Within DFT-r2SCAN, BeTe(001) contacted by RuAl is found to have a specific interface energy γi of 1.04 J/m².
Within DFT-r2SCAN, V on Ga2AsP(110) is found to have a specific interface energy γi of 0.32 J/m².
Within DFT-r2SCAN, CdZnTe₂(001) contacted by La₂Ni₃ is found to have a specific interface energy γi of -1.23 J/m².
3C-SiC(001) contacted by ScRu was studied in DFT-r2SCAN, where its specific interface energy γi equals 0.84 J/m².
InAlP₂(110) contacted by IrSn₂ was studied in DFT-r2SCAN, where its specific interface energy γi equals 0.88 J/m².
Within DFT-r2SCAN, YRh5 on AlGaN2(10-10) is found to have a specific interface energy γi of 0.44 J/m².
AlGaN₂(101̄0) contacted by Hf₂Si was studied in DFT-r2SCAN, where its specific interface energy γi equals -0.03 J/m².
AlGaAs₂(001) contacted by Sr was studied in DFT-r2SCAN, where its specific interface energy γi equals -2.26 J/m².
Within DFT-r2SCAN, diamond(110) contacted by VNi₂Ga is found to have a specific interface energy γi of 3.41 J/m².
Within DFT-r2SCAN, W on CdZnTe2(001) is found to have a specific interface energy γi of 1.92 J/m².
MgAg on InGaAs2(001) was studied in DFT-r2SCAN, where its specific interface energy γi equals 0.35 J/m².
LaOs2 on c-BN(110) was studied in DFT-r2SCAN, where its specific interface energy γi equals 2.94 J/m².
Within DFT-r2SCAN, Nb2Se on Ge(111) is found to have a specific interface energy γi of 0.20 J/m².
Within DFT-r2SCAN, InGaP₂(110) contacted by ZrSi₂ is found to have a specific interface energy γi of 0.50 J/m².
Within DFT-r2SCAN, Ge(111) contacted by WNi₄ is found to have a specific interface energy γi of 0.39 J/m².
PdSn on Ge(111) was studied in DFT-r2SCAN, where its specific interface energy γi equals 0.72 J/m².